Simulation summary

aqueous acid–base equilibrium [In(C₂H₆O₇P₂)(OH)(H₂O)₃] ⇌ H⁺ + [In(C₂H₅O₇P₂)(OH)(H₂O)₃]⁻, ligand, in any protonation state: 1-hydroxyethane-1,1-diphosphonate by PBE0-D3(BJ)/SMD//B3LYP-D4 with no outer waters and a literature proton hydration energy (remark: the same calculation in ωB97M-V/SMD missed its lab check; the method's mean absolute error on like measurements is 4.1 log units) → acid dissociation exponent at 25 °C 3.2
aqueous acid–base equilibrium [NbO(C₂O₄)(OH)(H₂O)₂] ⇌ H⁺ + [NbO(C₂O₄)(OH)₂(H₂O)]⁻, ligand, in any protonation state: oxalate by LC-ωPBE-D3(BJ)/SMD//B3LYP-D4 with no outer waters and a literature proton hydration energy (remark: the same calculation in ωB97M-V/SMD missed its lab check; the method's mean absolute error on like measurements is 4.1 log units) → acid dissociation exponent at 25 °C -1.8
ionization of neutral Fe(OH)₃(H₂O)₃ in water yielding the Fe(OH)₄⁻ anion, H⁺ and 2 H₂O by PBE0-D3(BJ)/SMD//B3LYP-D4 with no outer waters and a literature proton hydration energy (remark: the same calculation in ωB97M-V/SMD missed its lab check; the method's mean absolute error on like measurements is 4.1 log units) → acid dissociation exponent at 25 °C 2.0
the aqueous equilibrium [Cu(C2HO4)(H2O)2] ⇌ [Cu(C2O4)(H2O)]⁻ + H2O + H⁺, ligand, in any protonation state: oxalate by LC-ωPBE-D3(BJ)/SMD//B3LYP-D4 with no outer waters and a literature proton hydration energy (remark: the same calculation in ωB97M-V/SMD missed its lab check; the method's mean absolute error on like measurements is 4.1 log units) → acid dissociation exponent at 25 °C 2.7
aqueous acid–base equilibrium [CoF₂(H₂O)₄] ⇌ H⁺ + [CoF₂(OH)(H₂O)₃]⁻ by PBE0-D3(BJ)/SMD//B3LYP-D4 with 12 explicit outer waters (remark: the same calculation in ωB97M-V/SMD missed its lab check; the method's mean absolute error on like measurements is 2.2 log units) → acid dissociation exponent at 25 °C 9.0
aqueous hydrolysis step [Ge(C₂H₄NO₂)(OH)₄]⁻ + H₂O → [Ge(C₂H₄NO₂)(OH)₅]²⁻ + H⁺, ligand, in any protonation state: glycinate by ωB97M-V/C-PCM//B3LYP-D4 with no outer waters and a literature proton hydration energy (remark: the same calculation in ωB97M-V/SMD missed its lab check) → acid dissociation exponent at 25 °C 21.8
aqueous acid–base equilibrium [AsCl(OH)₂] ⇌ H⁺ + [AsOCl(OH)]⁻ by PBE0-D3(BJ)/SMD//B3LYP-D4 with 12 explicit outer waters (remark: the same calculation in ωB97M-V/SMD missed its lab check; the method's mean absolute error on like measurements is 2.2 log units) → acid dissociation exponent at 25 °C 5.9
loss of H⁺ from [Al(C₆H₆O₇)(H₂O)₃]⁺ to give [Al(C₆H₅O₇)(H₂O)₃] in water, ligand, in any protonation state: citrate by PBE0-D3(BJ)/SMD//B3LYP-D4 with 12 explicit outer waters (remark: the same calculation in ωB97M-V/SMD missed its lab check; the method's mean absolute error on like measurements is 2.2 log units) → acid dissociation exponent at 25 °C 2.2
the aqueous equilibrium [Hf(H2O)8]⁴⁺ ⇌ [Hf(OH)(H2O)7]³⁺ + H⁺ by ωB97M-V/SMD//B3LYP-D4 with no outer waters and a literature proton hydration energy (remark: this method missed its lab check; the method's mean absolute error on like measurements is 4.1 log units) → acid dissociation exponent at 25 °C -8.4, standard Gibbs free energy of reaction at 25 °C -48.2 kJ mol⁻¹
aqueous conversion of Ge(C₃H₃O₄)(OH)₃ and H₂O into the Ge(C₃H₂O₄)(OH)₃(H₂O)⁻ anion and H⁺, ligand, in any protonation state: malonate by r2SCAN-D4/SMD//B3LYP-D4 with no outer waters and a literature proton hydration energy (remark: the same calculation in ωB97M-V/SMD missed its lab check; the method's mean absolute error on like measurements is 4.0 log units) → acid dissociation exponent at 25 °C 2.1
the aqueous equilibrium [NbO(OH)2(H2O)3]⁺ ⇌ [NbO(OH)3(H2O)2] + H⁺ by PBE0-D3(BJ)/SMD//B3LYP-D4 with 12 explicit outer waters (remark: the same calculation in ωB97M-V/SMD missed its lab check; the method's mean absolute error on like measurements is 2.2 log units) → acid dissociation exponent at 25 °C 3.3
dissociation of [Co(NH₃)₃(H₂O)₃]³⁺ into [Co(NH₃)₃(OH)(H₂O)₂]²⁺ and H⁺ in water by ωB97M-V/SMD//B3LYP-D4 with 12 explicit outer waters (remark: this method missed its lab check; the method's mean absolute error on like measurements is 1.6 log units; a species may have a lower form) → acid dissociation exponent at 25 °C 4.0, standard Gibbs free energy of reaction at 25 °C 22.8 kJ mol⁻¹